* RuB [P-6m2]: DFT-PBEsol G-modulus 195 GPa, modulus of elasticity 489 GPa
* Li2CuIn2 [R-3m]: DFT (r2SCAN) G-modulus 35 GPa, modulus of elasticity 85 GPa
* NaCu3Sb2 [C2/m]: DFT (r2SCAN) G-modulus 14 GPa, modulus of elasticity 40 GPa
* MgGaF5 [P-1]: DFT (r2SCAN) G-modulus 42 GPa, modulus of elasticity 108 GPa
* Li2In2SiS6 [Cc]: r2SCAN+rVV10 G-modulus 20 GPa, modulus of elasticity 49 GPa
* Sc3GaO6 [R-3]: DFT (r2SCAN) G-modulus 86 GPa, modulus of elasticity 223 GPa
* EuNiIn5 [P4/mmm]: DFT (r2SCAN) G-modulus 34 GPa, modulus of elasticity 87 GPa
* RuSn [P213]: DFT (r2SCAN) G-modulus 82 GPa, modulus of elasticity 211 GPa
* YTiNbO6 [P21/c]: DFT (r2SCAN) G-modulus 79 GPa, modulus of elasticity 205 GPa
* Mn2In2O7 [Fd-3m]: r2SCAN+U G-modulus 110 GPa, modulus of elasticity 282 GPa
* In3Te2Se2 [R-3m]: r2SCAN+rVV10 G-modulus 17 GPa, modulus of elasticity 43 GPa
* nevskite (BiSe) [P-3m1]: r2SCAN+rVV10 G-modulus 19 GPa, modulus of elasticity 47 GPa
* MgHg12 [Im-3]: r2SCAN+rVV10 G-modulus 2 GPa, modulus of elasticity 6 GPa
* AcVO3 [Pm-3m]: r2SCAN+rVV10 G-modulus 107 GPa, modulus of elasticity 271 GPa
* CaAgZn [C2/m]: r2SCAN+rVV10 G-modulus 18 GPa, modulus of elasticity 49 GPa
* Ca2Pd2Bi [Immm]: r2SCAN+rVV10 G-modulus 24 GPa, modulus of elasticity 65 GPa
* Ta4Nb2C5 [C2/m]: DFT (r2SCAN) G-modulus 179 GPa, modulus of elasticity 440 GPa
* Mn2Ir [Cmcm]: DFT (r2SCAN) G-modulus 102 GPa, modulus of elasticity 251 GPa
* Sb8Se3 [R-3m]: DFT (r2SCAN) G-modulus 18 GPa, modulus of elasticity 46 GPa
* Sc4CoAs [Pnma]: DFT (r2SCAN) G-modulus 38 GPa, modulus of elasticity 100 GPa
* Li2Pd5Te [I4/mmm]: DFT (r2SCAN) G-modulus 48 GPa, modulus of elasticity 126 GPa
* SrRh2Ga2 [Fddd]: DFT-PBEsol G-modulus 33 GPa, modulus of elasticity 89 GPa
* FeNbTe3 [P21/m]: DFT (r2SCAN) G-modulus 15 GPa, modulus of elasticity 36 GPa
* La2MnN3 [P1]: DFT (r2SCAN) G-modulus 61 GPa, modulus of elasticity 158 GPa
* Co2N [Pnnm]: DFT (r2SCAN) G-modulus 98 GPa, modulus of elasticity 252 GPa
* Nb2Ir2GeSi [P21/c]: DFT (r2SCAN) G-modulus 118 GPa, modulus of elasticity 306 GPa
* Ta2B [I4/mcm]: DFT (r2SCAN) G-modulus 194 GPa, modulus of elasticity 466 GPa
* Ti3NiN [Cmcm]: DFT (r2SCAN) G-modulus 103 GPa, modulus of elasticity 262 GPa
* Y4PtCu3 [Pmm2]: DFT (LDA) G-modulus 26 GPa, modulus of elasticity 71 GPa
* Rb2Al2Sb3 [Pbca]: r2SCAN+rVV10 G-modulus 7 GPa, modulus of elasticity 20 GPa
* ordered AuIn0.5Ga0.5 [P21/m]: DFT (r2SCAN) G-modulus 15 GPa, modulus of elasticity 42 GPa
* Hf2HgN [Cmcm]: DFT (LDA) G-modulus 85 GPa, modulus of elasticity 221 GPa